HSE06 + SOC predicts that electron carriers in BaSrZn2O2Te2 (space group P3m1, trigonal) has a S (600 K, doping 1e+18 cm⁻³) of -403 μV/K, a S (600 K, doping 1e+19 cm⁻³) of -219 μV/K and a S (600 K, doping 1e+20 cm⁻³) of -136 μV/K.